Simulation summary

| Formula | Space group | System | Theory | Remark | Result |
|---|---|---|---|---|---|
| Cl at the coincidence interface of Cu(111) with Ti(0001) | - | one solute atom per 0.66 nm², matched at 4:3 surface cells, rotated by 30°, Ti strained by -0.6% and -0.6% | RPBE | not checked against measurements; an idealized interface, with no sites tried inside the Ti; a lower, rearranged form isn't counted | segregation energy from a substitutional site in bulk Cu (negative if bound) (most stable site) -1.28 eV |
| ligand-exchange pathway from MoF$_{6}$ + BH$_{3}$ to MoHF$_{5}$ + BH$_{2}$F in the gas phase | - | - | PW6B95-D3(BJ)//ωB97X-D3(BJ) | not checked against measurements | reaction enthalpy at 298 K -39.2 kJ/mol |
| gas-phase dissociation RuMe3⁺ → RuMe2 + CH3⁺ | - | - | ωB97M-V//ωB97X-D3(BJ) | not checked against measurements | dissociation energy at 0 K 4.73 eV |
| wurtzite AlN with Zn on 8.33% of the cation sites and Ti on 8.33% of the cation sites | - | (0001) film at -3% biaxial strain, one quasi-random Al40Zn4Ti4N48 cell, single domain | r2SCAN+rVV10 | - | clamped-ion piezoelectric constant e33 -0.72 C/m²; internal-strain part of the piezoelectric constant e33 1.81 C/m²; clamped-ion elastic constant C33 509 GPa |
| otherwise pristine 2×1-reconstructed silicon (001) surface | - | band of the Si-H stretch of SiH bonded to Ge and two Si (one mode per cell) at the reacting site after the step SiH2* → SiH* + H* (bridging neighbouring atoms of two dimers in one row (Si and Ge)), 2.4 nm² cell | PBEsol | not checked against measurements; the product may have lower forms | infrared intensity (per cell, field normal to the surface) 2.4 km/mol |
| antipolar orthorhombic Pbca ZrO$_{2}$ with a strontium cation fraction of 3.12% and a compensating oxygen-vacancy concentration of 1.56% of O sites | - | clamped to the polar phase's (001) plane at -2% biaxial strain, in its own lowest orientation, one quasi-random Zr31SrO63 cell | HSE06 on r2SCAN+rVV10 geometries | not checked against measurements | highest filled level relative to the polar Pca21 film's (aligned at the anions) -0.13 eV; lowest empty level relative to the polar Pca21 film's (aligned at the anions) 0.07 eV |
| reduced-density amorphous SiO$_{2}$ | - | reaction Si-O + HF → Si-F + H-O of one molecule with one Si-O bond, at one 1.61 Å bond picked as typical, with the attacked Si bonded to 4 O, and the leaving O to 2 Si at an angle of 146° to the bond | r2SCAN+rVV10 | not checked against measurements; the glass is a bond-switching model | energy of the molecule beside the bond before it reacts (relative to the free gas and the empty glass) -0.36 eV |
| hexagonal MoP | P-6m2 | freestanding 1.11-nm-thick (0001)-oriented thin film, 7 atomic layers, both faces Mo-terminated, with 5.5 O atoms/nm² adsorbed in an ordered layer on the top face, 300 K, current along [11-20] | r2SCAN | not checked against measurements | ballistic conductance per width 6.89 G₀/nm; ballistic conductance per cross-sectional area 0.480 ×10¹⁵ S/m²; ratio to the bulk's ballistic conductance per area 0.800; ratio to the bulk's conductivity (at the same constant relaxation time) 0.348; ratio to the clean film's ballistic conductance (along the same crystal direction) 0.850 |
| amorphous Ga-Zn oxide (Ga:Zn = 1:2) | - | O atom (neighbours Ga at 1.81 Å (which has 4 O), Zn at 1.92 Å (4 O), Zn at 1.94 Å (4 O)), defect-free, quenched sample 1 | r2SCAN ΔSCF | not checked against measurements; a learned potential made the glass | core-level O 1s binding-energy shift (relative to its element's mean in the defect-free film) -0.76 eV |
| 6-atom nickel nucleus on the clean GaN(10-10) surface | - | unreacted with the surface | r2SCAN+rVV10 | this method missed its lab check; the flat form isn't level | energy of the heaped or upright form less the flat-lying form 0.29 eV |
| hexagonal WC | P-6m2 | Mg diffusing interstitially | r2SCAN | - | Bader charge of Mg (in the lowest state) 1.53 e; magnetic moment of Mg (in the lowest state) 0.0 μB; relaxation volume (in the lowest state) 14.3 Å³; shortest Mg-C distance (in the lowest state) 1.87 Å; shortest Mg-W distance (in the lowest state) 2.33 Å |
| clean, distorted cubic TaN(100) surface | - | surface Ta atom (bonded to 5 N, and to O of the adsorbate; 0.6 Å below the adsorbate-free surface's top heavy atom; one of 2 alike) beside reacted HCOOH (split into CHO2 (on Ta) and H (on N)), coverage 0.65 per nm² | r2SCAN ΔSCF on r2SCAN+rVV10 geometries | its lab check passed, but had no case like this; the thin slab distorts; the surface is metastable, as it has a lower form; the slab is probably too thin, so it may be 0.4 eV off; its calibration, in a metal, may not carry over; other products may be lower | core-level Ta 4f7/2 binding energy (from the Fermi level, calibrated to one measured line) 24.08 eV |
| bond scission of adsorbed CH$_{3}$NHCH$_{2}$ that gives CH$_{3}$NHCH* and H* on ruthenium (10-11) | - | - | r2SCAN+rVV10//rev-vdW-DF2 | not checked against measurements | reaction energy (each species adsorbed separately) -0.38 eV |
| a-GaZnO (Ga:Zn = 1:1) | - | O atom (bonded to 2 Ga and 1 Zn; 2.71 Å from the defect) at an O vacancy holding one H (charge +1; as H on metal; the missing O was bonded to 2 Ga and 2 Zn; nearest metals Zn at 1.6 Å, Zn at 1.9 Å, Ga at 3.1 Å, Zn at 3.1 Å and Ga at 3.2 Å) | HSE06 on r2SCAN geometries | such values missed their lab check; a learned potential made the glass; includes a lasting rearrangement of the glass | quadrupole coupling C_Q of ¹⁷O 5.73 MHz |
| amorphous In-Ga-Zn oxide (In:Ga:Zn = 5:1:3) | - | O atom (bonded to 3 In and 1 Zn at 1.90 to 2.29 Å), defect-free, quenched sample 2 | LAK on r2SCAN geometries | such values missed their lab check; a learned potential made the glass; the sign means little, as η is near 1 | quadrupole coupling C_Q of ¹⁷O 2.01 MHz |
| bixbyite In$_{2}$O$_{3}$ | - | complex of a substitutional Ge impurity at the In site and a substitutional C impurity at the O site (Ge$_{In}$–C$_{O}$), charge +3, C1 symmetry | RPBE at r2SCAN's lattice | - | mean distance from C to 2 O neighbours (for the defect's C) 1.294 Å |
| decomposition of adsorbed SiClCH₃ to adsorbed CH₃ and adsorbed SiCl on the Co(0001) surface | - | - | harmonic transition-state theory on RPBE//rev-vdW-DF2 | - | log10 of the forward rate constant in s⁻¹ (200 °C) 2.7; log10 of the forward rate constant in s⁻¹ (300 °C) 4.3; log10 of the forward rate constant in s⁻¹ (400 °C) 5.5; log10 of the backward rate constant in s⁻¹ (300 °C, per site at unit coverages) 6.8 |
| additional copper atom in the amorphous SnO$_{2}$ matrix | - | charge +2, Fermi level at mid-gap, mean over cells' lowest sites | PBEsol on r2SCAN geometries | not checked against measurements; a learned potential made the glass | solution energy (against bulk Cu) -1.73 eV; solution energy (against a free Cu atom) -5.81 eV |
| Ti substituting for W in free-standing monolayer 2H-WS$_{2}$ | - | - | r2SCAN+rVV10 | - | most stable charge with Fermi level in mid gap -1 e |
| isolated neutral S–Sn atom pair | - | lowest electronic state found, classical scattering by the repulsive part of the potential, Sn striking S at rest, by laboratory energy | scalar-relativistic r2SCAN | not checked against measurements | nuclear stopping cross section (at 470 eV) 651 eV Å²; nuclear stopping cross section (at 1411 eV) 1170 eV Å²; nuclear stopping cross section (at 4703 eV) 2060 eV Å²; nuclear stopping cross section (at 14108 eV) 2980 eV Å² |
| cubic Cu | Fm-3m | (111) cleavage through a layer of substitutional Hf on Cu sites, 4.52 Hf per nm² or 1 per 4 primitive cells of the plane, neutral cell, cut between atomic planes 2.06 Å apart | PBEsol on rescaled r2SCAN geometries | not checked against measurements | change in the rigid work of separation per Hf atom (from the pure crystal's) -0.26 eV; peak traction (in rigid separation, estimated at r2SCAN's peak opening) 22.1 GPa; relative change in the peak traction (from the pure crystal's, estimated at r2SCAN's peak opening) -6.6 % |
| wz-GaN with a cation-site La concentration of 33.3% | - | stress-free, one quasi-random Ga32La16N48 cell, single domain | HSE06 | not checked against measurements | piezoelectric constant e33 0.98 C/m²; piezoelectric constant e31 -0.92 C/m²; piezoelectric constant e15 -0.60 C/m²; piezoelectric constant e31,f of a clamped film -1.38 C/m² |
| IrSi | Pnma | free-standing 0.55 nm thick (100) film, 6 atomic layers, both faces Si-terminated and cut 1.00 Å above the next Ir layer | PBEsol on rescaled r2SCAN geometries | not checked against measurements | excess energy over the bulk crystal (0 K) 0.898 eV/atom; excess energy per nominal surface area (0 K) 2.84 J/m² |
| Nb | Im-3m | Ge on Nb's site next to a vacancy of Nb, in the lowest form on its migration path | PBEsol | this method missed its lab check | lowest principal value of the elastic dipole (positive if it expands the crystal) -14.3 eV; middle principal value of the elastic dipole (positive if it expands the crystal) -14.3 eV; highest principal value of the elastic dipole (positive if it expands the crystal) -11.2 eV |
| Ti(HBr)(NH)(ads) on TiN(100) with N/Ti termination | - | - | rev-vdW-DF2 | - | N-H bond length within the adsorbate 1.02 Å |
| the reaction SiH2CH3* → SiHCH3* + H* on Si-terminated C54-TiSi2(111) | - | - | RPBE//rev-vdW-DF2 | - | activation barrier from the adsorbed reactant 0.35 eV |
| sp²-bonded a-BN | - | one Cl2 molecule, at one cell's lowest site, centred 3.02 Å from the nearest atom of the undisturbed glass, closest contact Cl to N 2.34 Å, at rest | r2SCAN+rVV10 | the glass is a bond-switching model; for the intact gas, which may also react with the glass | harmonic wavenumber of the guest with the glass held still (highest mode) 300 cm-1; harmonic wavenumber of the guest with the glass held still (2nd highest mode) 200 cm-1; harmonic wavenumber of the guest with the glass held still (3rd highest mode) 190 cm-1; harmonic wavenumber of the guest with the glass held still (4th highest mode) 130 cm-1; harmonic wavenumber of the guest with the glass held still (5th highest mode) 110 cm-1; harmonic wavenumber of the guest with the glass held still (6th highest mode) 90 cm-1 |
| near-interface V_O, SiO$_{2}$ on Si-strained Si$_{0.75}$Ge$_{0.25}$(001) | - | 5.7 Å into the amorphous SiO2 from interface 1, total charge 0, reaction: Si-Si + H2O → Si-OH + H-Si | HSE06 + transition-state theory with a kT/h prefactor | one path at one site in one model; not checked against measurements | log10 of the zero-point-corrected forward rate per second (at 125 °C) -3.4; log10 of the zero-point-corrected forward rate per second (at 400 °C) 3.5; log10 of the zero-point-corrected reverse rate per second (at 125 °C) -26.4; log10 of the zero-point-corrected reverse rate per second (at 400 °C) -10.1 |
| β-Si3N4(0001) with 6.0 NH2 and 6.0 NH per nm² | - | etch step (*N)SnF3 + HCl(g) → *NH + SnClF3(g) (HCl breaking the last Sn-N back bond; once the site has reacted with 2 HF; Sn in place of the reacting Si atom; the site also has a dative bond to *NH; the site also has a dative bond to *NH2), 1.50 nm² cell | rev-vdW-DF2//r2SCAN+rVV10 | not checked against measurements | adsorption energy before reaction (negative if bound) -0.53 eV; reaction energy (from the separated reactants to the separated products) 0.58 eV; reaction energy (from the separated reactants to the adsorbed products, before desorption) -1.13 eV; desorption energy of the gaseous product 1.71 eV |
| surface dissociation step NHNH(ad) → 2 NH(ad) on rhodium(211) | - | - | rev-vdW-DF2 | not checked against measurements | reaction energy (each species adsorbed separately) -1.07 eV |
| gas-phase dissociative ionization e⁻ + SiF2(NEtMe) → SiF(NEtMe)⁺ + F + 2 e⁻ | - | - | PBE0-D3(BJ)//ωB97X-D3(BJ) | not checked against measurements | thermochemical threshold energy at 0 K 13.04 eV |
| heavily arsenic-doped Si$_{3}$Ge (P-4m2) with 12.5% germanium-site substitution (1.5×10²¹ cm⁻³) | - | ordered alloy, periodic array of neutral dopants, at the undoped r2SCAN lattice, no spin-orbit coupling | HSE06 on r2SCAN geometries | this method missed its lab check | optical effective mass along c (undoped host with as many electrons in rigid bands) 0.470 m_e; optical effective mass perpendicular to c (undoped host with as many electrons in rigid bands) 0.435 m_e |